Simulation summary

crystal, system, theory, remark, interatomic potential energy U(r) at r = 1.8 Å [eV], interatomic potential energy U(r) at r = 2 Å [eV], interatomic potential energy U(r) at r = 2.2 Å [eV]
single gas-phase pair of neutral Lu and Re atoms, "state: lowest found, energy reference: free atoms", scalar-relativistic Hartree-Fock, "not checked against measurements; lacks spin-orbit coupling, which matters here", 7.549, 3.483, 1.566